Formula  Space group  Case  Theory  Result
CdI2-type PtSe<sub>2</sub>  -  2D slab, layer number N = 1  vdW-DF-C09  cleavage energy 0.49 J m⁻²
orthorhombic Al<sub>3</sub>GaSb<sub>3</sub>As  Amm2  -  PET-OMat-S (machine-learned potential)  bulk modulus 51 GPa
trigonal Mg<sub>4</sub>H<sub>2</sub>O<sub>5</sub>  P-3m1  -  SevenNet-0+D3(BJ) (machine-learned potential)  volume per atom 8.7 Å^3/atom
cubic Ag<sub>3</sub>Pd intermetallic  Pm-3m  (111) slab, t<sub>film</sub> = 7.1 Å  PET-OMat-S (machine-learned potential)  surface energy γ 0.87 J m⁻²
rhombohedral PbSb<sub>2</sub>Te<sub>4</sub>  R-3m  -  r2SCAN meta-GGA  calculated lowest direct band-gap energy E<sub>dir</sub> 0.499 eV
Ga2AlAsSb2  I-4m2  (100) surface, 5.3 Å film  DFT (PBEsol)  surface energy γ 0.28 J m⁻²
orthorhombic GeSi<sub>2</sub>  Imm2  -  DFT (PBEsol)  calculated band gap 0.44 eV
1T-HfS<sub>2</sub>  -  2D slab, number of layers: 4  r2SCAN meta-GGA  VBM depth below vacuum 6.60 eV
orthorhombic thorium cerium oxide Th<sub>2</sub>CeO<sub>6</sub>  Immm  neutral Th vacancy, 36-atom simulation cell  r2SCAN meta-GGA  net magnetic moment of the simulation cell (spin only) 4 μB; maximum local spin moment 0.438 μB
Zn4GeSiO8  P3m1  -  DFT (PBEsol)  lattice parameter along the a axis 5.985 Å; unit-cell parameter c 4.939 Å
orthorhombic SnGeHf<sub>2</sub>O<sub>8</sub>  Cmm2  neutral Hf vacancy (site 2 of 2), 24-atom simulation cell  DFT (PBE)  maximum local spin moment 0.457 μB
orthorhombic scandium titanium nitride ScTiN<sub>2</sub>  Pmmn  substitutional In impurity at the Ti site, 1 in every 8 substituted  SevenNet-l3i5 (machine-learned potential)  substitution energy 5.00 eV